rhombohedral Ag3 Cl1 Se3 Te1 (space group R3m) was studied in DFT-HSE06, where its calculated band gap equals 1.9 eV.
Within r2SCAN+rVV10, triclinic Br8 Cs1 H2 Pu1 (space group P-1) is found to have a quadrupole coupling size (H) of 0.120 MHz and a highest NQR line (H) of 0.091 MHz.
Within r2SCAN+rVV10, orthorhombic Cl4 K1 Na1 Rb2 (space group Imma) is found to have an electron density of states mass of 0.44 m_e, an effective density of conduction states at 300 K of 7.2e+18 per cm³, a distance to the next conduction band of 0.96 eV, a hole mass of 4.0 m_e, a hole density of states mass of 7.1 m_e and an effective density of valence states at 300 K of 4.7e+20 per cm³.
Within r2SCAN + SOC, monoclinic B4 Ge1 O9 Rb2 (space group P2_1) is found to have a valence spin splitting of 0.00 meV and a conduction spin splitting of 0.00 meV.
monoclinic Cu1 Mg1 Mn3 O8 (space group Cm) was studied in r2SCAN+U, where its energy above hull equals 63 meV/atom and its density equals 4.51 g/cm³.
Within DFT-r2SCAN, CuV3(PO4)6 (space group R3) is found to have a mean Bader basin volume (Cu) of 7.3 Å³, a mean Bader basin volume (V) of 6.1 Å³, a mean Bader basin volume (P) of 2.8 Å³ and a mean Bader basin volume (O) of 15.3 Å³.
Pb4GeS5 (space group I4) was studied in r2SCAN+rVV10, where its hole mass (in the ab plane) equals 0.22 m_e and its hole mass (along c) equals 0.32 m_e.
Within DFT-r2SCAN, D0a TiCu3 is found to have a field gradient Vzz (Ti) of 2.21 ×10²¹ V/m², a field gradient's asymmetry (Ti) of 0.71, a quadrupole coupling size (Ti) of 13.2 MHz and a highest NQR line (Ti) of 2.68 MHz.
Within r2SCAN+U, rhombohedral As2 Ni2 O8 Sr1 (space group R-3) is found to have an elastic constant (C15) of 2.6 GPa.
Within r2SCAN + SOC, hexagonal H9 K2 Re1 (space group P-62m) is found to have a valence spin splitting of 0.00 meV and a conduction spin splitting of 3 meV.
Within DFT-r2SCAN, tetragonal Al1 Ir2 Ti1 (space group I4/mmm) is found to have a plasma frequency of 4.87 eV, a rms Fermi velocity of 7.61 ×10⁵ m/s, a resistivity times mean free path of 15.9 ×10⁻¹⁶ Ω m², a lowest plasma frequency of 1.30 eV, a highest plasma frequency of 8.22 eV and a resistivity times mean free path along best axis of 5.58 ×10⁻¹⁶ Ω m².
Within DFT-r2SCAN, rhombohedral Ho6 O12 W1 (space group R-3) is found to have a bulk over shear modulus of 2.15, a longitudinal sound speed of 5.43 km/s, a transverse sound speed of 2.91 km/s, a mean sound speed of 3.25 km/s, a Debye temperature of 409 K and a minimum lattice thermal conductivity of 1.1 W/(m K).
Within DFT-r2SCAN, Sr2AgAu6Zn (space group C2/m) is found to have a volume of 24 Å³/atom.
Within DFT-r2SCAN, Ba2Pd5Ge4 (space group Cmce) is found to have a resistivity times mean free path along worst axis of 49.0 ×10⁻¹⁶ Ω m².
tetragonal Sc4 Si1 Te3 (space group I4/mmm) was studied in DFT-r2SCAN, where its formation energy equals -1.2 eV/atom.
Within r2SCAN+U, tetragonal F6 Ni1 Rb2 Rh1 (space group I4/mmm) is found to have a hole mass (in the ab plane) of 1.4 m_e.
Within DFT-r2SCAN, rhombohedral Cr1 Ga1 Se8 Ti3 (space group R3m) is found to have an electron density of states mass of 0.97 m_e, an effective density of conduction states at 300 K of 2.4e+19 per cm³, a distance to the next conduction band of its spin of 0.18 eV, a hole mass of 6.9 m_e, a hole density of states mass of 8.1 m_e and an effective density of valence states at 300 K of 5.8e+20 per cm³.
121Sb Mössbauer spectroscopy of orthorhombic Ca1 S1 Sb2 Sr3 (space group Immm) was studied in r2SCAN+rVV10, where its isomer shift against InSb (Sb) equals 1.32 mm/s, its quadrupole coupling (Sb) equals 4.43 mm/s, its field gradient Vzz (Sb) equals -10.1 ×10²¹ V/m² and its field gradient's asymmetry (Sb) equals 0.90.
Within r2SCAN+rVV10, orthorhombic Br1 I2 Zr1 (space group Ama2) is found to have a states at the Fermi level of 0.14 per eV per atom.
orthorhombic Au4 Bi1 Sn3 (space group Cmmm) was studied in DFT-r2SCAN, where its states at Fermi level with spin-orbit coupling equals 0.45 per eV per atom.
cubic Mg1 O6 Sb1 Sr2 (space group Fm-3m) was studied in DFT-r2SCAN, where its plasma frequency equals 1.94 eV, its rms Fermi velocity equals 2.20 ×10⁵ m/s, its resistivity times mean free path equals 30.7 ×10⁻¹⁶ Ω m² and its spin polarisation of current equals -100 %.
Within DFT-r2SCAN, the 119Sn Mössbauer spectrum of Y4SnC2Bi (space group P-6m2) is found to have an isomer shift against CaSnO3 or SnO2 (Sn) of 2.26 mm/s, a quadrupole splitting (Sn) of 3.24 mm/s, a field gradient Vzz (Sn) of -39.1 ×10²¹ V/m² and a field gradient's asymmetry (Sn) of 0.00.
Within DFT-r2SCAN, ScTiSb (space group P4/nmm) is found to have a mean Bader basin volume (Sc) of 12.8 Å³, a mean Bader basin volume (Ti) of 15.0 Å³ and a mean Bader basin volume (Sb) of 35.1 Å³.
orthorhombic Ba2 O5 Re1 (space group Pnma) was studied in r2SCAN shifted to the HSE06 gap, where its calculated onset above band gap equals 0.13 eV, its onset of direct absorption at 10 per μm equals 2.43 eV, its direct absorption at 589 nm equals 4.4 per μm and its efficiency of an ideal solar cell 0.5 μm thick by direct absorption equals 26.1 %.
Within DFT-r2SCAN, AgGa (space group R-3m) is found to have an interband ε2 (0.5 eV) of 97, an interband ε2 (0.75 eV) of 67, an interband ε2 (1 eV) of 52, an interband ε2 (1.25 eV) of 38, an interband ε2 (1.5 eV) of 30 and an interband ε2 (2 eV) of 19.
cubic Ag3 Sc1 (space group Pm-3n) was studied in DFT-r2SCAN, where its mean interband ε2 from 800 to 2500 nm equals 23.
LaZnGa4 (space group Cmcm) was studied in DFT-r2SCAN, where its reflectance (450 nm) equals 66 %, its reflectance (550 nm) equals 68 %, its reflectance (633 nm) equals 69 % and its reflectance (650 nm) equals 70 %.
Within DFT-r2SCAN, Sr6Bi2Ga12O27 (space group R3) is found to have an electron effective mass of 1.40 m_e.
Within r2SCAN shifted to the HSE06 gap, monoclinic As1 Cu1 O4 Tl2 (space group P2_1/c) is found to have a calculated onset above band gap of 0.15 eV, an onset of direct absorption at 10 per μm of 3.71 eV, a direct absorption at 589 nm of 0.00 per μm and an efficiency of an ideal solar cell 0.5 μm thick by direct absorption of 9.7 %.
Within DFT-HSE06, monoclinic Co1 O4 Ru1 (space group P2_1/c) is found to have a calculated least direct gap of 1.68 eV.
tetragonal Cr1 Fe1 Ti1 V1 (space group P4mm) was studied in DFT-r2SCAN, where its interband ε2 (0.5 eV) equals 33, its interband ε2 (0.75 eV) equals 33, its interband ε2 (1 eV) equals 35, its interband ε2 (1.25 eV) equals 29, its interband ε2 (1.5 eV) equals 30 and its interband ε2 (2 eV) equals 23.
Within DFT-r2SCAN, Ti2PdSn (space group P4/mmm) is found to have a site moments (Ti) of 0.88 μB and a site moments (Pd) of 0.09 μB.